First-principles data

Q: What does RPBE//rev-vdW-DF2 give for the reaction Al(CH3)* → Al* + CH3* on Al-terminated Al3Ti(110) precovered with 10.7 C per nm² (supercell area of 1.4 nm²) (remark: the surface itself rearranges; the layer has a lower arrangement that the search missed; the saddle has no imaginary mode on a rigid slab; may include a further rebuilding of the surface)?
A: The activation barrier relative to the adsorbed reactant is 0.69 eV.

Q: What does r2SCAN+rVV10//rev-vdW-DF2 give for the reaction IrF6* → IrF5* + F* on Ir(211) precovered with 7.3 O per nm² (1.09 nm² cell) (remark: the same calculation in rev-vdW-DF2 missed its lab check on clean surfaces' barriers; the layer rearranges into a higher form than its reference, and a lower one may exist)?
A: The activation barrier relative to the adsorbed reactant is 0.96 eV.